First-principles data

RPBE//rev-vdW-DF2 gives CH3CH2CH3 adspecies on the Al termination of Ni2Al3(10-11) (remark: the same calculation in rev-vdW-DF2 missed its lab check) a ΔE_ads (negative for stable adsorption) of 0.13 eV and a formation energy relative to CH4(g) and H2(g) of 1.73 eV.
r2SCAN+rVV10 predicts that perovskite BaZrO3 with 2 Gd for Ba and 1 Ba vacancy in 8 formula units (lowest arrangement found, stress-free, space group Pmm2) (remark: not checked against measurements) has an effective coordination number of Ba of 10.2, a maximum Ba displacement from the ideal position of 0.18 angstrom, an average Zr bond length of 2.100 angstrom, a minimum first-shell bond length R_min of Zr of 2.035 angstrom, an effective coordination number of Zr of 5.9 and a maximum Zr displacement from the ideal position of 0.10 angstrom.
hybrid DFT (HSE06) gives F on O's site next to Zn on Ga's site in beta-Ga2O3 in C2/m (in its lowest form at each charge) (remark: not checked against measurements) a relaxation volume at charge +1, Fermi level at the top of the valence band of 4.9 Å³ and a relaxation volume in charge state +1 with the Fermi level at the conduction band minimum of 12.3 Å³.
HSE06 on r2SCAN geometries predicts that a Ga atom (with a share of the trapped electrons; neighbours O at 1.90, 1.96 and 1.97 Å; nearest metal Zn at 2.38 Å; 2.71 Å from the defect) at an O vacancy holding one H (charge -1; as H on metal; the missing O was bonded to 1 Ga and 2 Zn; nearest metals Zn at 1.3 Å, Zn at 2.0 Å, Ga at 2.7 Å, Ga at 3.2 Å and Ga at 3.4 Å) in amorphous Ga-Zn-O with Ga:Zn = 1:2 (remark: such values missed their lab check; a learned potential made the glass; metals trap two of the electrons, and in HSE06 such forms are almost never as stable as charge +1; the sign means little, as η is near 1) has a ⁷¹Ga quadrupole coupling constant (C_Q) of -21.7 MHz and an EFG tensor asymmetry of 0.95.
r2SCAN+rVV10 on rev-vdW-DF2 geometries predicts that an ordered monolayer of the carboxylic acid C13H26O2 (R-COOH → RCOO* + ½ H2, R = dodecyl) on clean Cu(110) (remark: this kind of calculation missed its lab check) has a coverage Γ of lowest E per molecule (tested at 3.72, 4.46 and 5.58) of 4.46 molecules/nm².
DFT (r2SCAN) predicts that a complex of a H interstitial defect and a Ti-for-Mo substitution (H_i–Ti_Mo) in molybdenite (MoS2) in P6_3/mmc, No. 194 (2H polytype, at the measured lattice, charge -1, atom: S with 1 Ti at 2.39 Å and 2 Mo at 2.41 Å, 2.4 Å from the defect) has a ground-state Bader charge of S of -0.72 e and a change in S Bader charge relative to the perfect crystal of -0.10 e.
DFT-PBEsol gives polar orthorhombic (Pca21) HfO2 with Sc on 6.25% of the cation sites and compensating vacancies on 1.56% of the O sites ((111) film at 0% biaxial strain, one quasi-random Hf30Sc2O63 cell, uniform polarization reversal with oxygen crossing the cation planes, through Pbcm) (remark: the same calculation in r2SCAN+rVV10 missed its lab check; real films switch at far lower fields) an E_c,int from the path's maximum slope, forward direction of 18.9 MV/cm and an intrinsic coercive field for backward switching, from the steepest slope of the energy path of 18.4 MV/cm.
hybrid DFT (HSE06) gives an O vacancy with added F near the interface of monoclinic HfO2(001) on amorphous SiO2 (d_int = 6.2 Å (in a-SiO2, from interface #1)) (remark: one site in one model) a total spin magnetic moment (q = -1) of 0.00 μ_B, a minimum bond length at the F atom (F–Si bond), charge state -1 of 1.695 angstrom and an IAO charge of the F atom, charge state -1 of -0.61 e.